Simulation summary

When the Mn/a-SiO2 interface is calculated with r2SCAN (remark: a learned potential made the glass), the EWF is 4.24 eV, the vacuum work function of the separated metal slab is 4.37 eV and the rigid work of separation is 1.30 J m⁻².
We ran r²SCAN+rVV10 with HSE06 band edges on P213 RuSi(110) on Fm-3m LiBr(110) and found that its ΔEv (RuSi relative to LiBr) is 2.82 eV and its ΔEc (RuSi relative to LiBr) is -2.62 eV.
When Hf4GaC2 (Cmcm) is calculated with r2SCAN, the bulk modulus K is 175 GPa.
When the pyrochlore Bi2Ir2O7 (100)/tetragonal PtS (101) interface is calculated with r²SCAN+rVV10, the shortest interfacial contact distance is 2.34 Å and the interface dipole potential is -1.07 eV.